First-principles data

1. a regular Si-O bond near the interface of HfO2 on Si(001), 0.4 Å into the Si from interface 1, the upper (001) face of Si against HfO2, total charge 0, reaction: Si-O + H2O → Si-OH + H-O: RPBE (remark: one path at one site in one model; the bonds that change differ from those named; not checked against measurements) forward barrier 1.39 eV, reverse barrier 0.82 eV, reaction energy (final less initial state) 0.57 eV
2. a regular Ga-O bond near the interface of amorphous SiO2 on β-Ga2O3(-201), 0.0 Å into the β-Ga2O3 from interface 1, total charge 0, reaction: Ga-O + HCl → Ga-Cl + H-O: HSE06 hybrid DFT (remark: one path at one site in one model; the bonds that change differ from those named; not checked against measurements) forward barrier 1.39 eV, reverse barrier 1.62 eV, reaction energy (final less initial state) -0.23 eV
3. unsaturated bond on a Si atom bonded to three O atoms, close to the interface of SiO2 on Si0.5Ge0.5(001) strained to match Si, 3.6 Å into the amorphous SiO2 from interface 2, total charge 0, reaction: Si-H + NH3 → Si-NH2 + H2: HISS (remark: one path at one site in one model; an end point may not be fully relaxed; the reactants have a lower arrangement; not checked against measurements) forward barrier 1.57 eV
4. intact Si–O bond close to the SiO2/polar-face 4H-SiC interface in model 3, 0.2 Å into the amorphous SiO2 from interface 1, the Si face, (0001), of 4H-SiC against SiO2, total charge 0, reaction: Si-O + NH3 → Si-NH2 + H-O: HISS (remark: one path at one site in one model; the bonds that change differ from those named; not checked against measurements) forward barrier 2.23 eV, reverse barrier 1.19 eV, reaction energy (final less initial state) 1.04 eV
5. an As dangling bond (backed by one Al, one Ga and one In) near the interface of Al2O3 on As-terminated In0.5Ga0.5As(001), 1.1 Å into the In0.5Ga0.5As from interface 1, the upper As-terminated (001) face of In0.5Ga0.5As against Al2O3, total charge 0, reaction: As-H + H2O → As-OH + H2: HISS (remark: one path at one site in one model; an end point may not be fully relaxed; may include a change elsewhere in the stack; more than one step, with one saddle converged; not checked against measurements) forward barrier 1.85 eV
6. near-interface Ga dangling bond backed by three N, SiO2 on the polar faces of Al0.25Ga0.75N, 0.6 Å into the Al0.25Ga0.75N from interface 1, the metal face, (0001), of Al0.25Ga0.75N against SiO2, total charge 0, reaction: Ga• + H2O → Ga-OH + H: HISS (remark: one path at one site in one model; the released atom ends up bonded, not free; not checked against measurements) forward barrier 2.00 eV
7. SiO2/Si0.75Ge0.25(110) strained to Si, Si dangling bond (backed by three Si, a centre of the Pb family) near the interface, 0.9 Å into the Si0.75Ge0.25 from interface 1, total charge 0, reaction: Si-H → bare Si + H in a nearby bond: RPBE (remark: one path at one site in one model; the same calculation in HSE06 missed its lab check) forward barrier 2.41 eV, reverse barrier 0.69 eV, reaction energy (final less initial state) 1.73 eV
8. As dangling-bond defect (two As–Ga back bonds, one As–Al) in the interfacial region of Al2O3 on As-terminated GaAs(001), 1.0 Å into the GaAs from interface 2, the lower As-terminated (001) face of GaAs against Al2O3, total charge 0, reaction: As-H + H′2 → As-H′ + HH′: HISS (remark: one path at one site in one model; more than one step, with one saddle converged; not checked against measurements) forward barrier 1.59 eV, reverse barrier 1.78 eV
9. near-interface N-Si2 dangling bond in the Si3N4/Si(001) system, 1.6 Å into the amorphous Si3N4 from interface 1, total charge +1, reaction: N-H → bare N + H in a nearby bond: r2SCAN meta-GGA (remark: one path at one site in one model; the bonds that change differ from those named; a carrier stays in the bands, so the reacting atoms have another charge; not checked against measurements) forward barrier 2.30 eV
10. a Ge dangling bond (backed by two Si and one Ge) near the interface of SiO2 on relaxed Si0.25Ge0.75(001), 0.9 Å into the Si0.25Ge0.75 from interface 1, total charge 0, reaction: Ge-H + H′2 → Ge-H′ + HH′: HISS (remark: one path at one site in one model; the same calculation in HSE06 missed its lab check) forward barrier 3.24 eV
11. In dangling bond (backed by two As and two O) near the Al2O3/In-terminated InAs(001) interface, 1.0 Å into the InAs from interface 1, the upper cation-terminated (001) face of InAs against Al2O3, total charge 0, reaction: In• + HF → In-F + H: HISS (remark: one path at one site in one model; the released atom ends up bonded, not free; an end point may not be fully relaxed; may include a change elsewhere in the stack; the path dips below its start; the reactants have a lower arrangement; a carrier stays in the bands, so the reacting atoms have another charge; not checked against measurements) forward barrier 0.49 eV, reaction energy (final less initial state) 0.07 eV
12. an O vacancy near the interface of amorphous La2O3 on amorphous SiO2, 1.2 Å into the amorphous SiO2 from interface 1, total charge +1, reaction: Si-H-Si → Si-Si + H on a nearby anion: HSE06 hybrid DFT (remark: one path at one site in one model; not checked against measurements) forward barrier 2.02 eV
13. regular Si-O bond near the interface of SiO2-covered polar GaN faces, 1.3 Å into the amorphous SiO2 from interface 1, the Ga face, (0001), of GaN against SiO2, total charge 0, reaction: Si-O + NH3 → Si-NH2 + H-O: HISS (remark: one path at one site in one model; the molecule starts bonded to another atom; not checked against measurements) forward barrier 3.59 eV, reaction energy (final less initial state) 0.36 eV
14. Si dangling-bond defect of the Si_2O≡Si type near the interface of HfSiO4 on Si(001), 0.6 Å into the Si from interface 2, the lower (001) face of Si against HfSiO4, total charge 0, reaction: Si-H + HF → Si-F + H2: r2SCAN meta-GGA (remark: one path at one site in one model; an end point may not be fully relaxed; more than one step, with one saddle converged; HSE06 and r2SCAN have different tops; not checked against measurements) forward barrier 1.40 eV, reverse barrier 2.18 eV
15. near-interface Si-O bond (regular, non-defective) in the SiO2/Ge(001) stack, 1.8 Å into the amorphous SiO2 from interface 1, total charge 0, reaction: Si-O + H2 → Si-H + H-O: RPBE (remark: one path at one site in one model; may include a change elsewhere in the stack; not checked against measurements) forward barrier 2.40 eV, reverse barrier 1.15 eV, reaction energy (final less initial state) 1.26 eV
16. a Ge dangling bond (backed by three Ge) near the interface of GeO2 on Ge(001), 1.5 Å into the Ge from interface 2, total charge 0, reaction: Ge• + H2O → Ge-OH + H: RPBE (remark: one path at one site in one model; more than one step, with one saddle converged; no saddle lies above both ends; not checked against measurements) forward barrier 1.87 eV
17. near-interfacial V_O in an amorphous Al2O3/SiO2 bilayer, both layers amorphous, 6.1 Å into the amorphous SiO2 from interface 1, total charge 0, reaction: among the atoms of Si-Si + HF, a step that breaks F-H and forms Si-H and Si-F: r2SCAN meta-GGA (remark: one path at one site in one model; a more direct path may be much lower; may include a change elsewhere in the stack; the reactants have a lower arrangement; not checked against measurements) forward barrier 0.04 eV
18. a regular O atom near the interface of amorphous Al2O3 on SnO(001), 6.1 Å into the amorphous Al2O3 from interface 2, total charge +1, reaction: O-H → H on another O, sought towards the channel's middle: HSE06+D3(BJ) (remark: one path at one site in one model; not checked against measurements) forward barrier 0.21 eV, reverse barrier 0.93 eV, reaction energy (final less initial state) -0.72 eV
19. an In dangling bond (backed by two P and one O) near the interface of Al2O3 on In-terminated InP(001), 0.4 Å into the InP from interface 2, the lower cation-terminated (001) face of InP against Al2O3, total charge +1, reaction: In-H + H on an anion → bare In + H2: r2SCAN meta-GGA (remark: one path at one site in one model; not checked against measurements) forward barrier 0.65 eV, reverse barrier 0.31 eV, reaction energy (final less initial state) 0.34 eV
20. near-interfacial V_O in an amorphous Hf0.5Zr0.5O2/SiO2 bilayer, both layers amorphous, 1.2 Å into the amorphous Hf0.5Zr0.5O2 from interface 1, total charge 0, reaction: the O vacancy + H2 → 2 H on its cations: HSE06 hybrid DFT (remark: one path at one site in one model; may include a change elsewhere in the stack; the start differs between HSE06 and r2SCAN; not checked against measurements) forward barrier 0.47 eV, reaction energy (final less initial state) -1.50 eV
21. a Ga dangling bond (backed by three As) near the interface of HfO2 on GaAs(110), 1.0 Å into the GaAs from interface 2, the lower (110) face of GaAs against HfO2, total charge 0, reaction: Ga• + HCl → Ga-Cl + H: RPBE (remark: one path at one site in one model; the released atom ends up bonded, not free; not checked against measurements) forward barrier 0.18 eV, reverse barrier 1.02 eV, reaction energy (final less initial state) -0.84 eV
22. Si dangling bond with three Si back-bonds in the near-interface region of Si(001) covered by Al2O3, 0.5 Å into the Si from interface 2, the lower (001) face of Si against Al2O3, total charge 0, reaction: among the atoms of Si-Cl + H2O, a step that breaks Si-Cl, Al-O and O-H and forms Si-O, Al-Cl and O-H: HSE06 hybrid DFT (remark: one path at one site in one model; a more direct path may be much lower; more than one step, with one saddle converged; not checked against measurements) forward barrier 0.55 eV
23. Ge dangling-bond defect of the Ge_2O≡Ge type near the interface of HfO2 on Ge(001), 0.4 Å into the Ge from interface 2, the lower (001) face of Ge against HfO2, total charge 0, reaction: Ge-H + H′2 → Ge-H′ + HH′: HISS (remark: one path at one site in one model; an end point may not be fully relaxed; more than one step, with one saddle converged; the path dips below its start; not checked against measurements) forward barrier 0.68 eV
24. a Si dangling bond (backed by three C) near the interface of Al2O3 on 4H-SiC(0001), 0.8 Å into the 4H-SiC from interface 1, the Si face, (0001), of 4H-SiC against Al2O3, total charge 0, reaction: Si• + HCl → Si-Cl + H: r2SCAN+rVV10 (remark: one path at one site in one model; the start was held apart, and is no minimum; a doubtful saddle; no saddle lies above both ends; not checked against measurements) forward barrier 0.00 eV
25. O dangling bond singly back-bonded to Si near the interface of SiO2 on an Si(110) substrate, 5.7 Å into the amorphous SiO2 from interface 1, total charge 0, reaction: O-H + H′2 → O-H′ + HH′: r2SCAN+rVV10 (remark: one path at one site in one model; the same calculation in HSE06 missed its lab check) forward barrier 2.72 eV, reverse barrier 2.72 eV, reaction energy (final less initial state) 0.00 eV
26. oxygen vacancy (V_O) close to the interface of ZnO(11-20) with amorphous Al2O3, 5.3 Å into the amorphous Al2O3 from interface 1, total charge 0, reaction: the O vacancy + H2 → 2 H on its cations: r2SCAN meta-GGA (remark: one path at one site in one model; not checked against measurements) forward barrier 0.65 eV, reverse barrier 1.80 eV, reaction energy (final less initial state) -1.15 eV
27. near-interface N DB (backed by 2 Si) in the SiO2/Si3N4 stack, 6.6 Å into the amorphous Si3N4 from interface 2, total charge 0, reaction: N-H → bare N + H on a nearby anion: HISS (remark: one path at one site in one model; not checked against measurements) forward barrier 1.82 eV, reverse barrier 0.22 eV, reaction energy (final less initial state) 1.61 eV
28. •N≡Si2Ga center near the Si3N4 interface with polar Al0.25Ga0.75N surfaces, 1.5 Å into the amorphous Si3N4 from interface 1, the metal face, (0001), of Al0.25Ga0.75N against Si3N4, total charge 0, reaction: N-H → bare N + H on a nearby anion: HISS (remark: one path at one site in one model; not checked against measurements) forward barrier 0.47 eV, reverse barrier 0.37 eV, reaction energy (final less initial state) 0.11 eV